DFT-HSE06 gives the Sc–Al complex (Sc_Zr–Al_Zr) in baddeleyite (zirconium oxide) (charge -1, spin 1/2, about C1 symmetry, nucleus: Sc with 7 O at 2.06 to 2.37 Å, part of the defect, 2.37 Å from the atom with the most spin) (remark: transition-metal guests' couplings missed their lab check; this charge is never the stable one) an isotropic ⁴⁵Sc hyperfine coupling a of -9.36 MHz and an axial ⁴⁵Sc hyperfine coupling b (A∥ = a + 2b) of 0.32 MHz.
DFT-HSE06 predicts that the P–P complex (P_Si–P_Si) in β-trisilicon tetranitride (space group P63/m, No. 176) (net spin 1 μB at charge +1 and 0 μB at charge 0, in a metastable form at charge +1) (remark: it has rearranged away from the named sites; one charge is never the lowest (negative U); such energies were too low in their lab check) has a vertical emission energy if radiative (electron capture at charge +1) of 2.53 eV, a vertical photoionization energy (electron release from charge 0) of 5.31 eV, a vertical emission energy if radiative (hole capture at charge 0) of 0.46 eV and a vertical photoionization energy (hole release from charge +1) of 3.24 eV.